Q: What does DD-RSH-CAM give for As incorporated on the B sublattice in cubic BN (remark: a further charge may be stable)?
A: The highest stable charge is 2 e and the lowest stable charge is 0.00 e.

Task: estimate the B2GP-PLYP-D3(BJ)//ωB97X-D3(BJ) result for the gas-phase dissociation HfCp → Hf + Cp (remark: not checked against measurements; spin-contaminated; an atom's spin-orbit lowering may be too small).
Answer: bond dissociation energy at 0 K 4.32 eV

Task: estimate the rev-vdW-DF2 result for the reaction W(CH3)Br* → WBr* + CH3* on W(110).
Answer: W-C distance in the transition state (breaking bond) 2.88 Å, magnitude of the transition state's imaginary frequency (rigid slab) 156 cm-1, net Bader charge on the adsorbate in the transition state -0.77 e and zero-point correction to the forward barrier -0.03 eV

Task: estimate the rev-vdW-DF2 result for an ordered monolayer of the amine C10H6F17N (R-NH2 → RNH2*, R = 1H,1H,2H,2H-perfluorodecyl) on (110) face of bare molybdenum (2.86 molecules per nm², 1 per cell) (remark: not checked against measurements).
Answer: reaction energy per molecule (from the uncoated surface and the gas, negative if favourable) -1.86 eV, reaction energy per area (from the uncoated surface and the gas, negative if favourable) -5.3 eV/nm² and work function of the uncoated surface 4.85 eV

Task: estimate the PBEsol + Boltzmann transport with a constant mean free path result for Y4PtGa12 (Im-3m) (r2SCAN structure) (remark: not checked against measurements).
Answer: transverse orbital magnetoresistance Δρ/ρ (averaged over three axes, with field times mean free path at 100 T nm) 8.2 %, transverse orbital magnetoresistance Δρ/ρ (averaged over three axes, with field times mean free path at 1000 T nm) 200 %, longitudinal orbital magnetoresistance Δρ/ρ (averaged over three axes, with field times mean free path at 100 T nm) 5.5 % and longitudinal orbital magnetoresistance Δρ/ρ (averaged over three axes, with field times mean free path at 1000 T nm) 41 %

Task: estimate the r2SCAN with HSE06 band edges result for an interstitial H atom in zinc-blende ZnSe.
Answer: highest stable charge 1 e and lowest stable charge -1 e

Q: What does PBE0-D3(BJ)/SMD//B3LYP-D4 with no outer waters give for the aqueous conversion of [Ge(C6H6O7)(OH)2(H2O)] (trigonal bipyramidal, singlet, ligand bound by 1 alcohol O and 1 carboxyl O, protonated at carboxyl O ×2) to [Ge(C6H7O7)(OH)3] (tetrahedral, singlet, ligand bound by 1 alcohol O, protonated at carboxyl O ×3) (balanced by liquid water; ligand, in any protonation state: citrate) (remark: not checked against measurements)?
A: The standard Gibbs energy change at 25 °C is 7.4 kJ/mol.

Q: What does HSE06+D3(BJ)//r2SCAN+rVV10 give for a single Ta adatom on bare Si(100), with buckled dimers (p(2×2)) (unreacted with the surface) (remark: the same calculation in r2SCAN+rVV10 missed its lab check; may include a change of the surface itself; the program warned about an electronic state)?
A: The binding energy against the free atom (positive if bound) is 6.56 eV.